First-principles data

NiCo3 (P63/mmc, #194) by r2SCAN → highest mode slope 2.9 cm-1/GPa, highest mode Gruneisen parameter 2.26, least Gruneisen parameter of modes from 50 cm-1 1.5, bulk modulus 229 GPa